Simulation summary

With ωB97M-V//r2SCAN+rVV10, we obtain for aniline adsorbed on OH-passivated 4H-SiC(0001) (one Si–OH bond per topmost Si) (0.98 nm² cell) (remark: not checked against measurements; on the hexagonally stacked one of this polytype's two terraces) an adsorption energy for molecular (undissociated) adsorption, negative if favorable of -0.67 eV.

Calculations on an O atom (neighbours Ga at 1.90 Å (which has 4 O), Zn at 2.05 Å (4 O), In at 2.16 Å (5 O), In at 2.30 Å (6 O)) in amorphous InGaZnO4 (defect-free, quenched sample 3, 1 eV broadening, energy scale calibrated to ZnO's measured peak) with LAK with a full core hole on r2SCAN geometries (remark: not checked against measurements; a learned potential made the glass) yield an O K-edge XAS peak cross-section (1st of 4 peaks) of 1.27 Mb, a σ_peak (O K-edge, 2nd of 4 peaks) of 0.83 Mb, an O K-edge absorption cross section at the 3rd of 4 peaks of 0.71 Mb and an O K-edge absorption cross section at the 4th of 4 peaks of 0.37 Mb.

Calculations on the reaction Al(CH3CH(CH2)CH3)(N(CH3)2)* → Al(CH3CH(CH2)CH3)* + N(CH3)2* on Al-terminated γ-TiAl(110) with RPBE//rev-vdW-DF2 (remark: this method puts whole depositions too far uphill) yield a reaction energy E_rxn, non-interacting separate adsorbates of 0.16 eV.

Calculations on TaCl5 adsorbed on hydroxylated bixbyite Y2O3(111) with 3.1 × 10¹⁴ bridging OH per cm² (coverage 0.52 per nm², intact) with rev-vdW-DF2//r2SCAN+rVV10 (remark: not checked against measurements; at best metastable, as a reacted form is lower in r2SCAN+rVV10; a bond of the surface opens) yield an adsorption energy E_ads (negative = exothermic) of -3.63 eV.

Calculations on the gas-phase ion-pair formation e⁻ + RhMe(CO)2 → Rh(CO)2⁺ + CH3⁻ + e⁻ with B2GP-PLYP-D3(BJ)//ωB97X-D3(BJ) (remark: not checked against measurements; a ground state's spin is unsure) yield a thermochemical onset at 0 K of 10.31 eV.

Calculations on the reaction O-Hf(C5H5)(NMe2)2* + HCOOH → O-Hf(C5H5)(NMe2)(O2CH)* + HNMe2 (co-reactant's ligand exchange; following O-H* + HfCp(NMe2)3 → O-Hf(C5H5)(NMe2)2* + HNMe2; the grafted Hf is bonded to one O of the surface) on α-cristobalite SiO2(101) with 4.9 single silanols per nm² (1.63 nm² cell) with RPBE//r2SCAN+rVV10 (remark: r2SCAN+rVV10 missed its lab check on barriers) yield a surface reaction barrier from the adsorbed reactant, E_act of 0.26 eV, an ETS relative to separated reactants of 0.31 eV, a barrier for the back reaction of the adsorbed products of 0.62 eV and an Ea,overall incl. desorption (largest energy increase from any state to a later one) of 0.31 eV.

With HISS, we obtain for an O vacancy near the interface of nitrided SiO2 on Si(001) (1.2 Å into the amorphous SiO2 from interface 1, total charge 0, reaction: Si-Si + H2 → Si-H + H-Si) (remark: one path at one site in one model; not checked against measurements) an energy change from the isolated neutral site and gaseous H2 to the initial state of 0.05 eV, an apparent activation energy relative to the separated neutral site and gas-phase H2 of 2.50 eV and an EFS − E(site⁰) − E(H2, gas) of 0.08 eV.

With RPBE, we obtain for N2 adsorbed on Ru(0001), with a quarter layer of O in hcp hollows (2×2) (coverage 0.99 per nm², intact) a shortest N-Ru bond length between adsorbate and surface of 2.01 angstrom.